The reaction O-H* + HfCp2Me2 → O-Hf(C5H5)Me2* + CpH (HfCp2Me2 = bis(cyclopentadienyl)dimethylhafnium) at a full inhibitor layer of (dimethylamino)trimethylsilane (bound by SiMe3(NMe2) + H* → SiC3H9* + C2H7N; 2.5 per nm²), less one molecule per cell, on non-crystalline HfO$_2$ with 6.7 surface OH groups per square nanometer (1.19 nm² periodic slab, gas held at 10 Pa) was studied in transition-state theory on HSE06-D3(BJ)//r2SCAN+rVV10 (remark: not checked against measurements; from a constrained structure, not a true saddle; one patch of a glass that a learned potential made; with estimated vibrations), where its log10 of net reaction events per site per second at 150 °C, disregarding competing reactions equals -19.0, its log10 of net reaction events per site per second at 250 °C, disregarding competing reactions equals -15.5 and its log10 of net reaction events per site per second at 350 °C, disregarding competing reactions equals -13.5.
Within transition-state theory on rev-vdW-DF2//r2SCAN+rVV10, the reaction O-H* + Ru(EtCp)2 → O-Ru(EtCp)* + EtCpH (Ru(EtCp)2 = bis(ethylcyclopentadienyl)ruthenium) at a full inhibitor layer of bis(dimethylamino)dimethylsilane (bound by SiMe2(NMe2)2 + H* → SiC4H12N* + C2H7N; 2.1 per nm²), less one molecule per cell, on non-crystalline SiO$_2$ with 4.1 surface OH groups per square nanometer (1.45 nm² periodic slab, gas held at 10 Pa) (remark: not checked against measurements; one patch of a glass that a learned potential made; the reference layer relaxed to a lower form; the slab has a lower form; with estimated vibrations) is found to have a log10 of net reaction events per site per second at 150 °C, disregarding competing reactions of -23.9, a log10 of net reaction events per site per second at 250 °C, disregarding competing reactions of -19.1 and a log10 of net reaction events per site per second at 350 °C, disregarding competing reactions of -15.8.
Within transition-state theory on rev-vdW-DF2//r2SCAN+rVV10, the reaction [C6H5N]H* + Hf(NMe2)4 → [C6H5N]Hf(NMe2)3* + HNMe2 (Hf(NMe2)4 = tetrakis(dimethylamido)hafnium) at a full inhibitor layer of aniline (bound by aniline → C6H6N* + ½ H2; 2.6 per nm²) on clean (110) surface of molybdenum (1.54 nm² periodic slab, gas held at 10 Pa) (remark: not checked against measurements; with estimated vibrations) is found to have a log10 of net reaction events per site per second at 150 °C, disregarding competing reactions of -14.4, a log10 of net reaction events per site per second at 250 °C, disregarding competing reactions of -12.8 and a log10 of net reaction events per site per second at 350 °C, disregarding competing reactions of -11.7.
The reaction IMe → C5H7N2* + H* (by C-H scission, with the H going to the surface's N; IMe = 1,3-dimethylimidazol-2-ylidene) on pristine TiN(100) (1.16 nm² periodic slab, gas held at 10 Pa) was studied in transition-state theory on optB88-vdW//r2SCAN+rVV10 (remark: r2SCAN+rVV10 missed its lab check on sticking probabilities; the product can fall back, so it assumes a further step that takes 1 s; with estimated vibrations), where its log10 of net reaction events per site per second at 150 °C, disregarding competing reactions equals -10.9, its log10 of net reaction events per site per second at 250 °C, disregarding competing reactions equals -9.4, its log10 of net reaction events per site per second at 350 °C, disregarding competing reactions equals -9.9 and its log10 of net reaction events per site per second at 450 °C, disregarding competing reactions equals -10.6.